[HISS+SOC] tetragonal Cs2Li4Br5Cl (space group I-42m, tetragonal): electron effective mass = 0.37 mₑ
[r²SCAN] MgCd2ZnS4 (space group Pm): electron effective mass = 0.20 mₑ